Computed values

MoO$_2$Cl$_2$ on Ru(0001) bearing a (2×2) quarter layer of O at hcp sites, associative (non-dissociative) adsorption at 0.99 nm⁻² / r2SCAN+rVV10 (remark: not checked against measurements; at best metastable, as a reacted form is lower in r2SCAN+rVV10) / adsorbate binding energy E$_b$ (more negative = stronger binding): -2.51 eV